First-principles data

crystal  symmetry  case  method  calculated smallest direct gap [eV]
marcasite FeS2  Pnnm  -  TASK  1.611
GaAl2P2As  P3m1  -  ωB97X  7.097
AsKLiRb  F-43m  -  TASK  1.761
Be2Zn2S3Te  Amm2  at 4 GPa  revTPSS  1.830